Computed values

Within HSE06 on r²SCAN geometries, an O atom (bonded to 3 Ga; 2.74 Å from the defect) at interstitial H (charge +1; as a hydroxyl; nearest metals Ga at 2.3 Å, In at 2.5 Å, In at 2.8 Å, In at 3.1 Å and Zn at 3.2 Å) in a-InGaZnO₄ model prepared by cooling at 3 K/ps (remark: such values missed their lab check; a learned potential made the glass) is found to have a quadrupole coupling C_Q of ¹⁷O of 5.48 MHz.